Simulation summary

Crystal, Case, Functional, Remark, "ΔE_B(O 1s, initial state) with respect to the pristine-film O average [eV]", Initial-state O 1s core-level shift (CLS) from the same atom's binding energy in the pristine structure [eV]
amorphous InGaZnO4 (cooled at 3 K/ps), "O atom (bonded to 1 Ga and 2 Zn; 2.41 Å from the defect) at an O vacancy holding one H (charge -1; as H on metal; the missing O was bonded to 2 In and 1 Ga; nearest metals Ga at 1.5 Å, In at 1.8 Å, In at 2.3 Å, Zn at 3.1 Å and Zn at 3.2 Å)", DFT (r2SCAN), "not checked against measurements; a learned potential made the glass; it may ionize in a larger cell; metals trap two of the electrons, and in HSE06 such forms are almost never as stable as charge +1; without the cell's charged background, about 0.2 eV higher per unit of positive charge; with the core hole its sign may differ", -0.78, -0.30